Computed values

- F6 Mo1 (P-31m, No. 162): vdW-DF2 calculated smallest direct gap 3.723 eV
- Ag2 Ir1 Sc4 Zn1 (R-3m, No. 166), at a pressure of 4 GPa: HSE06 density of states within about 0.2 eV of the Fermi level 0.529 states/eV per atom
- Au1 Ta6 V2 (Immm, No. 71): HSE12s volume 16.9 Å³ per atom
- Pb5 S1 Se1 Te3 (R3m, No. 160): MACE-MPA-0 (machine-learned potential) (remark: doubtful: it relaxed to a cell whose proportions differ from the given one's by over 8%; without LO-TO splitting) top optical phonon 177 cm⁻¹
- Al1 Mo5 (Cmmm, No. 65), +1.5% biaxial strain parallel to (010): r²SCAN longest distance from Mo to its first shell of neighbours 3.243 Å, strain normal to the (010) plane -1.372 %
- Mg2 Mn1 O6 W1 (P21/c, No. 14), ferromagnetic: SCAN (remark: doubtful: it includes the strain energy of another functional's geometry) energy of formation -2.53 eV per atom
- LuGa2Al4P7 (Imm2), at 2 GPa: r²SCAN longest distance from Ga to its first shell of neighbours 2.362 Å, change in volume -2.225 %
- Co1 Ni1 Ta4 (Cmme, No. 67): r²SCAN lattice constant a 4.905 Å, lattice constant b 8.701 Å, lattice constant c 8.668 Å, density 15.11 g/cm³, mean distance to the nearest neighbour 2.550 Å
- O8 Ti3 V1 (Immm, No. 71), -1.5% biaxial strain parallel to (100): r²SCAN longest distance from O to its first shell of neighbours 1.986 Å, strain normal to the (100) plane 1.197 %
- In1 Na4 Sc1 Te8 Y2 (C2/m, No. 12): r²SCAN density 4.888 g/cm³, mean distance to the nearest neighbour 3.067 Å, lattice constant a 15.09 Å, lattice constant b 8.709 Å, lattice constant c 9.028 Å, β of the conventional cell 123.9 °
- NaInAsH (P63mc): r²SCAN elastic constant C13 16.86 GPa, elastic constant C33 30.84 GPa, elastic constant C44 18.08 GPa, Poisson's ratio (Hill average) 0.228, longitudinal speed of sound in a polycrystal 3.756 km/s, transverse speed of sound in a polycrystal 2.231 km/s
- S4 Se2 V1 Zr2 (P3m1, No. 156), at a pressure of 6 GPa: LDA net moment 0.05 μB per atom
- Cr1 Mo1 Ru6 (P-6m2, No. 187): r²SCAN density of states within about 0.2 eV of the Fermi level 1.037 states/eV per atom
- Co1 F6 Mn1 (R-3, No. 148): CHGNet 0.3.0 (machine-learned potential) volume 12.6 Å³ per atom
- In1 S2 Sc1 (P-3m1, No. 164): HSE06 (remark: doubtful: it includes the strain energy of another functional's geometry) energy of formation -1.41 eV per atom
- InGa3S4 (R3m), at 4 GPa: rev-vdW-DF2 volume 21.0 Å³ per atom
- Ca1 La1 Ni2 Si4 (Amm2, No. 38): N12 density of states within about 0.2 eV of the Fermi level 0.430 states/eV per atom
- C2 Cu1 F6 O6 S2 (P-1, No. 2), uniaxially strained by -0.5% along [010]: SevenNet-0+D3(BJ) (machine-learned potential) energy relative to the unstrained cell 0.025 meV/atom, uniaxial stress, positive in tension -0.131 GPa
- L10 AuCu, -4.5% biaxial strain parallel to (100): GGA-PBEsol calculated band gap 0.00 eV
- Ag5 Ti1 (P4/mmm, No. 123): GGA-PBEsol density of states within about 0.2 eV of the Fermi level 0.638 states/eV per atom, spin polarisation near the Fermi level -3.44 %, largest spin moment on one atom 0.487 μB
- Al7 Nb2 Ru1 Ti2 (Imm2, No. 44): PET-OMat-S (machine-learned potential) energy of formation -0.41 eV per atom
- Co1 Ru3 V4 (P4/mmm, No. 123): r²SCAN net moment 0.53 μB per atom
- Ca2BiTaO6 (Fm-3m): HSE06 density 6.255 g/cm³, mean distance to the nearest neighbour 2.198 Å, lattice constant a 8.440 Å, mean distance from the Ca site to its 12 nearest neighbours 2.987 Å
- Cl5 Cu1 Fr2 (P4/mmm, No. 123), +1.5% biaxial strain parallel to (001): MS0 (remark: doubtful: the k-mesh, or the interpolation on it, may be too coarse) largest spin moment on one atom 0.608 μB